Simulation summary

tetragonal Ba₄SnS₄F₄ (space group I-42m) was studied in DFT-PBEsol, where its magnetization M equals 0.0 μB per atom.

Within DFT-r2SCAN, Ca2ScO3 (space group C2/m) is found to have a minimum principal-axis plasma energy ħω_p,min of 4.17 eV, a solar absorptance of a flat surface of 40 %, a plasmonic quality factor −ε_1/ε_2 at 633 nm of 1.94, a reflectance at 633 nm of 65 %, a daylight transmittance at a film thickness of 10 nm of 92 % and a polarization-dependent reflectance difference (633 nm) of 20 points.

tetragonal BaMg₂Sb₂ (space group I4/mmm) was studied in DFT-r2SCAN (remark: without LO-TO splitting), where its highest Γ-point phonon frequency equals 269 cm-1.

trigonal Ta₂BSe₂ (space group P-3m1) (wavelength: 633, thickness: 10) was studied in PBE, from the optical spectrum, where its intraband plasma frequency equals 3.42 eV.